Calculated properties

When Nb2Ta2Na3KO12 (space group P-4m2) is calculated with LAK (remark: doubtful), the orientationally averaged effective hole mass (harmonic average) is 1.619 m0. When Sn2GeSeTe2 (space group P3m1) is calculated with PW91, the orientationally averaged effective hole mass (harmonic average) is 0.309 m0. When a sheet of 2H-lead iodide (2 layers) is calculated with r2SCAN+D3(BJ), the orientationally averaged effective hole mass (harmonic average) is 2.460 m0. When Sr2F3Cl (space group R3m) is calculated with PBEsol+D3(BJ) (remark: doubtful), the orientationally averaged effective hole mass (harmonic average) is 2.658 m0. When Cd3Mg3SeTe5 (space group Cm) is calculated with DFT-LDA, the orientationally averaged effective hole mass (harmonic average) is 0.296 m0. We ran optB86b-vdW on a sheet of HgPbTe2 (space group R3m) (2 layers) and found that its orientationally averaged effective hole mass (harmonic average) is 0.825 m0. We ran PW91 on Al2GaScO6 (space group R3) (remark: doubtful) and found that its orientationally averaged effective hole mass (harmonic average) is 4.502 m0. We ran DFT-LDA on NaLi2Sb (space group P63mc) and found that its orientationally averaged effective hole mass (harmonic average) is 0.411 m0, its largest normal-mode wavenumber at the simulation cell's Brillouin-zone center is 363.5 cm-1, its alloy formation enthalpy from the P63/mmc parent compounds Na3Sb and Li3Sb is 26.22 meV/atom, its VRH shear modulus G is 20.05 GPa, its Hill Young's modulus E_H is 48.64 GPa and its Poisson's ratio (Voigt–Reuss–Hill average) is 0.213. We ran DFT (PBE) on ZrHfGe2O8 (space group P422) (remark: doubtful) and found that its orientationally averaged effective hole mass (harmonic average) is 2.086 m0. We ran DFT (PBE) on AlZnScO4 (space group R3m) (remark: doubtful) and found that its orientationally averaged effective hole mass (harmonic average) is 1.080 m0. When KRb3Cs2Br6 (space group Cmmm) is calculated with DFT (PBE) (remark: doubtful), the orientationally averaged effective hole mass (harmonic average) is 1.345 m0. We ran DFT (PBE) on CdZnBeTe3 (space group Cc) and found that its orientationally averaged effective hole mass (harmonic average) is 0.242 m0. We ran rVV10 on chromium(III) oxychloride (space group Pmmn) and found that its orientationally averaged effective hole mass (harmonic average) is 0.956 m0 and its highest spin magnetic moment among all atomic sites is 2.399 μB. We ran r2SCAN meta-GGA on InAlGaP2As (space group Cm) and found that its orientationally averaged effective hole mass (harmonic average) is 0.235 m0 and its alloy formation enthalpy from the Cm parent compounds GaAl2P2As and GaIn2P2As is 12.02 meV/atom. We ran DFT (PBE) on TeSe8 (space group P1) (remark: doubtful) and found that its orientationally averaged effective hole mass (harmonic average) is 0.399 m0. When VNbLi2F6 (space group R3) is calculated with DFT (PBEsol) (remark: doubtful), the orientationally averaged effective hole mass (harmonic average) is 2.766 m0. We ran r2SCAN meta-GGA on Sn3Cd2O8 (space group C2/m) (remark: doubtful) and found that its orientationally averaged effective hole mass (harmonic average) is 3.054 m0. When Ag2Cd2AsPO8 (space group Amm2) is calculated with DFT-LDA, the orientationally averaged effective hole mass (harmonic average) is 2.161 m0, the largest normal-mode wavenumber at the simulation cell's Brillouin-zone center is 1017 cm-1 and the alloy formation enthalpy from the Cmcm parent compounds CdAgPO4 and CdAgAsO4 is 4.250 meV/atom. When Ba6N2BiSb (space group P-6m2) is calculated with RPBE, the orientationally averaged effective hole mass (harmonic average) is 0.180 m0 and the alloy formation enthalpy from the P63/mmc parent compounds Ba3NSb and Ba3NBi is 0.943 meV/atom. We ran DFT-LDA on BiScSb2Te6 (space group Cm) and found that its orientationally averaged effective hole mass (harmonic average) is 0.712 m0. We ran rSCAN on Si2GeO6 (space group C2) (remark: doubtful) and found that its orientationally averaged effective hole mass (harmonic average) is 3.322 m0. We ran DFT (PBE) on SnGeSi2O8 (space group Imm2) and found that its orientationally averaged effective hole mass (harmonic average) is 1.387 m0. We ran DFT-LDA on ZrSiC2 (space group R3m) and found that its orientationally averaged effective hole mass (harmonic average) is 0.760 m0. When Ca2TiSnO6 (space group I4/m) is calculated with DFT (PBE) (remark: doubtful), the orientationally averaged effective hole mass (harmonic average) is 2.195 m0.